First-principles data

the reaction Ti(N(CH3)2)3Cp(g) + 2 SiCl4(g) + 5 H2(g) → TiSi2(s) + 3 CH3NCH2(g) + 5/2 C2H4(g) + 8 HCl(g)
functional: ωB97M(2) with measured sublimation enthalpies and rev-vdW-DF2's formation energy of the solid
remark: the same calculation in ωB97M-V missed its lab check
Δ_rH(298 K): 9.59 eV

reaction 1/2 [RhCl(PF3)2]2(g) + 1/2 H2(g) → Rh(s) + 2 PF3(g) + HCl(g)
functional: CCSD(T) with measured sublimation enthalpies
Δ_rH(298 K): 0.93 eV